{"formula": "amorphous In-Ga-Zn oxide (In:Ga:Zn = 1:1:2)", "case": "O atom (bonded to 1 In, 1 Ga and 1 Zn; 2.82 Å from the defect) at an O vacancy (charge 0; the missing O was bonded to 2 Ga and 1 Zn; nearest metals Zn at 1.5 Å, Ga at 1.8 Å, Ga at 2.1 Å, Zn at 3.1 Å and Zn at 3.3 Å)", "xc": "HSE06 on r²SCAN geometries", "remark": "such values missed their lab check; a learned potential made the glass; includes a lasting rearrangement of the glass", "quadrupole coupling C_Q of ¹⁷O [MHz]": 5.92}
{"formula": "a-InGaO (In:Ga = 1:1)", "case": "O atom (bonded to 1 In and 2 Ga at 1.88 to 2.23 Å), pristine, quenched model 5", "xc": "LAK on r²SCAN geometries", "remark": "such values missed their lab check; a learned potential made the glass", "quadrupole coupling C_Q of ¹⁷O [MHz]": 4.74}